Within r²SCAN, an O atom (bonded to 2 In, 1 Ga and 1 Zn; to 1 In, 1 Ga and 1 Zn without the defect; 3.41 Å from the defect) at interstitial H (charge +1; as a hydroxyl; nearest metals Zn at 2.6 Å, In at 2.6 Å, In at 2.7 Å, Ga at 3.3 Å and Ga at 3.6 Å) in low-density amorphous InGaZnO$_4$ (4.75 g/cm³) (remark: such values missed their lab check; a learned potential made the glass; includes a lasting rearrangement of the glass) is found to have a NQCC C_Q for ¹⁷O of 3.19 MHz and a η (EFG) of 0.67.

Within r2SCAN+rVV10, the reaction O-H* + GeCl4 → O-GeCl3* + HCl on methylated amorphous SiO2 (a model of SiOCH), with 2.8 Si-CH3 and 1.4 OH per nm² (1.45 nm² cell) (remark: one patch of a glass that a learned potential made; the slab may have a lower form) is found to have a d(Ge–O) of the new bond in the product of 1.73 Å.

Within r2SCAN+rVV10, TiI4 adsorbed on Ru(0001), with a full layer of H in fcc hollows (coverage 0.99 per nm², intact) (remark: not checked against measurements) is found to have an E$_{ads}$ (negative for stable adsorption) of -0.72 eV.

thermal ALD of Mo on Mo(110) from Mo(PhEt)2, then O2, then CH3OH (doses: 10 Pa for 2 s then 100 Pa for 10 s then 100 Pa for 10 s, with 5 s purges, PhEt: ethylbenzene) was studied in a mean-field microkinetic model on rev-vdW-DF2 (worse than guessing on published processes) (remark: this model missed its lab check; the model has no sink for the precursor's carbon, so any that stays limits growth; saturation is unsure, as dense layers rebuild the surface; no growth of Mo; that may be false, as this functional puts deposition too far uphill; a gap in growth may be false, as a full layer can jam in the model), where its net growth per cycle of molybdenum at a deposition temperature of 300 °C equals 0.066 atoms/nm².

A Cu vacancy in CuAl (C2/m) (the 4i Cu site whose nearest neighbor is Al at 2.49 Å, cell with β = 125°) was studied in LAK + defect scattering theory (remark: not checked against measurements), where its isotropic average of the dilute-limit defect resistivity per at.% equals 2.80 μΩ cm per at.%.

Dichlorobis(cyclopentadienyl)hafnium adsorbed on a full inhibitor layer of aniline (bound by aniline + OH* → C6H6N* + H2O; 4.2 per nm²) on non-crystalline HfO$_2$ with 6.7 surface OH groups per square nanometer (1.19 nm² cell, gas at 10 Pa) was studied in transition-state theory on optB88-vdW//r2SCAN+rVV10 (remark: not checked against measurements; one patch of a glass that a learned potential made; with estimated vibrations), where its log₁₀ of the equilibrium fractional surface coverage of the undissociated molecule at 250 °C, reactions excluded equals -6.0.

The reaction SiH2* → SiH* + H* (decomposition of an adsorbed fragment; the group's H moves to a surface Si atom that is bonded to its site) bridging neighbouring atoms of two dimers in one row (Si and Si) on otherwise clean Si (001)-2×1 surface with +3.0% in-plane lattice strain (2.51 nm² cell) was studied in r2SCAN+rVV10 (remark: a bare dimer is flat rather than buckled in some state; a state with two lone dangling bonds may have a lower, spin-polarized form; on this stretched face a flat dimer may be lower; the reference surface isn't in its lowest form), where its ΔE$_{ZPE}$ of the reaction equals -0.03 eV.

Within ωB97X-D3(BJ), gaseous Ga(hfac)⁺ (doublet, cation of: (hexafluoroacetylacetonato)gallium) is found to have a zero-point energy of 1.859 eV.

a single Cu atom adsorbed on a two-monolayer pseudomorphic Cu film on Ir(111) was studied in transition-state theory on r2SCAN+rVV10 (remark: not checked against measurements; the added element's arrangement is assumed; only a scale, as the barrier is under 3 kT), where its hop frequency per pathway in the easiest direction at 25 °C equals 4.1e+11 s⁻¹, its hop frequency per pathway in the easiest direction at 100 °C equals 5.7e+11 s⁻¹, its hop frequency per pathway in the easiest direction at 250 °C equals 8.5e+11 s⁻¹ and its hop frequency per pathway in the easiest direction at 400 °C equals 1.1e+12 s⁻¹.

initially clean Pt(110) after adsorption of 4.6 Cl atoms per nm² (0.87 nm² cell) was studied in r2SCAN+rVV10 (remark: from a provisional projection; its electronic state is in doubt; r2SCAN+rVV10's magnetism here may be an artefact), where its ICOHP_avg,before of retained Pt–Pt back bonds for surface Pt that ends up bonded to 1 added Cl equals -1.25 eV and its mean ICOHP per intact Pt–Pt back bond in the modified surface, surface Pt carrying 1 added Cl equals -1.15 eV.

the gas-phase reaction V(NEt2)4 → V(NHEt)(NEt2)3 + C2H4 was studied in ωB97M-V//PBE0-D3(BJ) (remark: not checked against measurements), where its ΔH^‡(298 K), single step equals 265.9 kJ/mol, its one-step Gibbs energy of the transition state relative to the reactants at 298 K and 1 bar equals 269 kJ/mol, its one-step Gibbs energy of the transition state relative to the reactants at 500 K and 1 bar equals 269 kJ/mol and its one-step Gibbs energy of the transition state relative to the reactants at 700 K and 1 bar equals 270 kJ/mol.

Within B3LYP-D4/C-PCM, the second transition state for H$_2$SO$_4$-assisted hydrolysis of the Si–O bond in the SiO$_2$ cluster model SiF$_3$-OSiH$_3$ in aqueous solution (3 further explicit waters, etchant at 1 mol/L, its parts already together, associative path; at this point: H transfer) is found to have a d(Si–O) for the bond to the leaving group of 1.638 Å and a magnitude of the unstable-mode frequency of 227 1/cm.